## Bi5/Pt(111), lowest heaped or upright form
r²SCAN+rVV10 results
remark: the program warned about an electronic state
minimum Bi-Bi interatomic distance in the cluster: 3.16 Å
min. distance to a surface platinum atom: 2.67 Å
Σq_Bader over the cluster atoms: 2.29 e
Hirshfeld net spin population N↑ − N↓ of the cluster: 0.0 μB
metal–support adhesion energy of the whole cluster, with the free cluster held in its adsorbed shape (positive if bound): 11.71 eV

## Bi_3 supported on β-Si₃N₄ (101̄0) with 4.5 NH₂ per nm² and 4.5 NH per nm², lowest flat-lying form
r²SCAN+rVV10 results
minimum Bi-Bi interatomic distance in the cluster: 2.92 Å
min. distance to a surface nitrogen atom: 2.51 Å
Σq_Bader over the cluster atoms: -0.04 e
Hirshfeld net spin population N↑ − N↓ of the cluster: 0.9 μB
metal–support adhesion energy of the whole cluster, with the free cluster held in its adsorbed shape (positive if bound): 1.08 eV

## Bi_2 on bare wz-ZnO(101̄0), lowest flat-lying form
r²SCAN+rVV10 results
minimum Bi-Bi interatomic distance in the cluster: 2.87 Å
min. distance to a surface oxygen atom: 2.24 Å
Σq_Bader over the cluster atoms: 0.70 e
Hirshfeld net spin population N↑ − N↓ of the cluster: 0.0 μB
metal–support adhesion energy of the whole cluster, with the free cluster held in its adsorbed shape (positive if bound): 2.33 eV